Formula, Symmetry, System, Method, Calculated E_gap [eV], measured
Cd₆Se₄TeS, Cm, -, PBE0-1/3, 2.35, -
ordered In₀.₂₅Al₀.₇₅N, R3m, -, HSE06, 2.47, -
Ba2MgInZn2Ga4, C222, -1% biaxial strain in the (001) plane, r2SCAN+rVV10+SOC, 0.00, -
Ti₃MoIr₂, Cmmm, -, PBEsol+DMFT, 0.00, -
NbRuGe, P-6m2, -, rMS-RPBEl, 0.00, -
Pb3SnSe4, R-3m, -, SOGGA11, 0.00, -
MoW3O12, Pm, -0.8% biaxial strain in the (001) plane, rev-vdW-DF2, 1.46, -
K₂TaNbO₆, Cm, -, HSE06, 3.36, KTa0.5Nb0.5O3 (alloy): band gap 3.6 eV
SnHf₂SiO₈, Cmmm, -, GW (G0W0@r2SCAN), 3.99, -
InAl₆Sb₃As₄, C2/m, P = 8 GPa, HSE06, 0.00, -
In₂Al₂P₃As, R3m, "under biaxial strain of +3% in the (0001) plane, other dimensions fixed", DD-r2SCANH, 1.64, -
SrAsH, P2₁/m, -, MGGAC, 1.28, -
RuNiAgAl2, I4mm, +1.5% biaxial strain in the (001) plane, HSE06, 0.00, -
Pd₈CuAu, Cmmm, -, HSE06, 0.00, -
Z-phase TaCrN, P4/nmm, -, HISS+SOC, 0.00, -
CaNi₄S₄O₄, C2/m, -, HSE03, 0.00, -
scheelite-type HfSiO₄, I4₁/a, -, HSE12s, 6.97, HfSiO4 (amorphous): band gap 6.0 eV
ordered AlAs₀.₅Sb₀.₅, R3m, -, B3PW91, 1.73, -
BaGeF₄, P4/mmm, -, HSE06, 4.42, -
Ta₂Ti₂CN, P-3m1, -, WC, 0.00, -
Hf2WPd, Cmmm, -, HISS, 0.00, -
Li₂MgSiSe₃S, P1, lattice fixed to that of Li₂MgGeSe₃S, B3LYP, 4.15, -
KAgZrF₆, P312, -, HSE06, 5.43, -
Sr₂TiNbO₆, I4/m, [110] axis strained uniaxially by +2%, HSEsol, 0.00, -
SrVO₂, C2/m, -, vdW-DF-C09, 0.27, -
Sn₂PtS₄Se₂, C2/m, +0.5% equibiaxial strain in (100), r2SCAN50, 3.09, -
BaSrCa₂O₂Se₂, P3m1, -, r2SCAN, 3.19, -
CaAuP, Amm2, -, r2SCAN+SOC, 0.00, -
TiCoPtGa, I-4m2, P = 2 GPa, HSE06, 0.00, -
NaLi₂SbBr₆, R-3, -, r2SCAN+D3(BJ)-ATM, 3.29, -
ordered In₀.₅Al₀.₅Cl₃, C2, -0.5% equibiaxial strain in (001), HSE06+D3, 5.35, -
TlCl2Br, Cm, at 1.5 GPa, HSE06+D3, 2.97, -